At the DFT-r2SCAN level, BiGaIn₂S₆ (P2₁/m) shows a clamped-ion permittivity ε_∞ computed with the r2SCAN functional of 7.18.

At the DFT-r2SCAN level, Ba2GeS4 (Pnma) shows a clamped-ion permittivity ε_∞ computed with the r2SCAN functional of 4.82.

According to DFT-r2SCAN, Cu₇Ga₈LiO₁₆ (P1) has a clamped-ion permittivity ε_∞ computed with the r2SCAN functional of 5.50.

According to DFT-r2SCAN, La₂O₉Si₃ (P-1) has a clamped-ion permittivity ε_∞ computed with the r2SCAN functional of 2.83.

At the DFT-r2SCAN level, TiSn7O16 (Immm) shows a clamped-ion permittivity ε_∞ computed with the r2SCAN functional of 4.38.

According to DFT-r2SCAN, Ba₄Nb₂O₁₂W (R-3m) has a clamped-ion permittivity ε_∞ computed with the r2SCAN functional of 4.51.

At the DFT-r2SCAN level, K₂Se₂Te (Cmc2₁) shows a clamped-ion permittivity ε_∞ computed with the r2SCAN functional of 7.64.

At the DFT-r2SCAN level, weberite-type Ag₂AlF₇Zn shows a clamped-ion permittivity ε_∞ computed with the r2SCAN functional of 2.52.

At the DFT-r2SCAN level, Ag₂GaInSe₄ (I-4) shows a clamped-ion permittivity ε_∞ computed with the r2SCAN functional of 8.03.

According to DFT-r2SCAN, O₇Ta₂Th (C2/m) has a clamped-ion permittivity ε_∞ computed with the r2SCAN functional of 4.97.

According to DFT-r2SCAN, Mo₂S₃Se (P3m1) has a clamped-ion permittivity ε_∞ computed with the r2SCAN functional of 12.11.

According to DFT-r2SCAN, LiO₁₂P₃Sb₂ (P2₁/c) has a clamped-ion permittivity ε_∞ computed with the r2SCAN functional of 3.10.